First-principles data

With SOGGA, we obtain for Fe4RbKSe4 in P4/nmm (2 + 2 superlattice) (remark: doubtful: it includes the strain energy of another functional's geometry) a formation enthalpy of -0.46 eV per atom.
Calculations on ZrRu2SiGe in P4/mmm (m/n superlattice, m = 1, n = 1) with DFT (PBEsol) yield a formation enthalpy of -0.64 eV per atom.
With MACE-MPA-0 (machine-learned potential), we obtain for CoCu2Ni2 in I4mm a formation enthalpy of 0.05 eV per atom.
Calculations on β-RbCuC2 with DFT (PBEsol) yield a formation enthalpy of 0.37 eV per atom.
With rSCAN, we obtain for ordered ReSTe0.5Se0.5 in Imm2 (m/n superlattice, m = 1, n = 1) (remark: doubtful: it includes the strain energy of another functional's geometry) a formation enthalpy of -0.49 eV per atom.
With optB86b-vdW, we obtain for Mn4FeCoGe2 in P-4m2 (1 + 1 superlattice) (remark: doubtful: it includes the strain energy of another functional's geometry) a formation enthalpy of -0.16 eV per atom.
With PET-OMat-S (machine-learned potential), we obtain for GdYIn2Al4 in P4/mmm (1 + 1 superlattice) a formation enthalpy of -0.38 eV per atom.
Calculations on Sr2Au in Fm-3m with HSE06 hybrid DFT (remark: doubtful: it includes the strain energy of another functional's geometry) yield a formation enthalpy of -0.45 eV per atom.
With DFT (PBEsol), we obtain for W4BC in Pca21 (m/n superlattice, m = 2, n = 2) a formation enthalpy of -0.11 eV per atom.
With DFT (PBEsol), we obtain for Pb3SnS2Te2 in Cm a formation enthalpy of -0.41 eV per atom.
With RPA@r2SCAN, we obtain for Sc2RuLi in Fm-3m a formation enthalpy of -0.31 eV per atom.
In experiments on Cr2Al (I4/mmm), the formation enthalpy is -32.7 kJ/mol (C11). Calculations on C11b Cr2Al with DFT (PBEsol) yield a formation enthalpy of -0.12 eV per atom.